Computed values

Calculations on In₇GeO₁₂ (space group R3̄, #148) with r²SCAN yield a density of 6.91 g/cm³, an energy above competing phases of 50 meV/atom, a cohesive energy of 4.51 eV/atom and a states at Fermi level of 0.05 per eV per atom.
Calculations on BaNb₃VO₆ (space group P4mm, #99) with r²SCAN yield a density of 6.65 g/cm³, a cohesive energy of 6.56 eV/atom and a states at Fermi level of 0.22 per eV per atom.
With r2SCAN+rVV10, we obtain for CuAsTeSe (space group C2/m, #12) a density of 5.78 g/cm³, an energy above competing phases of 37 meV/atom and a cohesive energy of 3.18 eV/atom.
Calculations on SrGe₅(P₂Se₆)₃ (space group Pc, #7) with r2SCAN+rVV10 yield a density of 4.46 g/cm³, an energy above competing phases of 50 meV/atom and a cohesive energy of 3.39 eV/atom.
With r²SCAN, we obtain for BiScS₃ (space group Pnma, #62) a density of 4.90 g/cm³, an energy above competing phases of 8 meV/atom and a cohesive energy of 4.32 eV/atom.
With r2SCAN+rVV10, we obtain for GaAsHI (space group P3m1) a density of 4.61 g/cm³, an energy above competing phases of 51 meV/atom and a cohesive energy of 2.75 eV/atom.
With r2SCAN+rVV10, we obtain for ordered TlSe₀.₅S₀.₅ (space group P4/mbm, #127) a density of 7.95 g/cm³, an energy above competing phases of 2 meV/atom and a cohesive energy of 2.95 eV/atom.
Calculations on ordered Ba₀.₅Sr₁.₅SiO₄ (space group P2₁, #4) with r²SCAN yield a density of 4.82 g/cm³, an energy above competing phases of 6 meV/atom and a cohesive energy of 6.11 eV/atom.
Calculations on PtHfO₄ (space group P2/c, #13) with r²SCAN yield a density of 10.43 g/cm³, an energy above competing phases of 89 meV/atom and a cohesive energy of 6.03 eV/atom.
With r2SCAN+rVV10, we obtain for Ag₃Cd₃Ga₁₁Te₂₀ (space group R3, #146) a density of 5.85 g/cm³, an energy above competing phases of 35 meV/atom and a cohesive energy of 2.98 eV/atom.
Calculations on TiNbRu2 (space group Fm-3m) with PBEsol yield a density of 9.60 g/cm³, an energy above competing phases of 42 meV/atom and a states at Fermi level of 0.94 per eV per atom.
With r²SCAN, we obtain for tetragonal zircon bismuth vanadium tetraoxide a density of 6.26 g/cm³, an energy above competing phases of -61 meV/atom and a cohesive energy of 5.17 eV/atom. In the lab, it shows a density of 6.25 g/cm³ (dreyerite, X-ray).
Calculations on ZrCuBi (space group P4/nmm, #129) with rev-vdW-DF2 yield a density of 9.31 g/cm³, an energy above competing phases of 234 meV/atom and a states at Fermi level of 0.57 per eV per atom.
With r2SCAN+rVV10, we obtain for Sr2B6O11 (space group P2/c) a density of 2.66 g/cm³, an energy above competing phases of 128 meV/atom and a cohesive energy of 6.59 eV/atom.
With r²SCAN, we obtain for NbIn₇S₂ (space group P3̄m1, #164) a density of 6.53 g/cm³, an energy above competing phases of 31 meV/atom, a cohesive energy of 3.30 eV/atom and a states at Fermi level of 0.46 per eV per atom.
Calculations on Ge2MoN4 (space group P63/mmc) with r²SCAN yield a density of 6.15 g/cm³, an energy above competing phases of -51 meV/atom and a cohesive energy of 5.00 eV/atom.